{"compound": "trigonal Al5 Ni1 Pt4", "space_group": "#156", "method": "LDA", "remark": "doubtful: it includes the strain energy of another functional's geometry", "formation energy from the elements [eV atom⁻¹]": -0.48}
{"compound": "rhombohedral Sc4 Se1 Te2", "space_group": "#166", "method": "GGA-PBEsol", "V/N [Å^3/atom]": 23.5}
{"compound": "hexagonal germanium selenide", "space_group": "#194", "method": "PET-MAD-S 1.6 (machine-learned potential)", "remark": "doubtful: it includes the strain energy of another functional's geometry", "formation energy from the elements [eV atom⁻¹]": -0.09, "measured": "GeSe (Pnma): formation enthalpy -50.3 kJ/mol (298.15 K, fluorine combustion calorimetry)"}
{"compound": "orthorhombic Ag1 Fe2 Ga1 Te4", "space_group": "#42", "method": "BEEF-vdW", "remark": "not the ground state", "magnetic moment per atom [μB per atom]": 0.82}
{"compound": "tetragonal Se4 Sn1 Ti1", "space_group": "#112", "method": "LDA", "formation energy from the elements [eV atom⁻¹]": -0.49}
{"compound": "tetragonal ordered KBr0.5I0.5", "space_group": "#123", "method": "LDA", "min. optical phonon freq. at Γ (imag. as negative) [1/cm]": 31.48, "mean clamped-ion dielectric constant": 2.934, "directionally averaged long-wavelength refractive index": 1.713, "extraordinary minus ordinary refractive index": -0.005}
{"compound": "triclinic As1 Sc3 Te4 Zn1", "space_group": "#1", "method": "HSE", "calculated lowest direct bandgap [eV]": 2.314}
{"compound": "orthorhombic Cu3 Ni5", "space_group": "#65", "method": "GGA-PBEsol", "formation energy from the elements [eV atom⁻¹]": 0.04}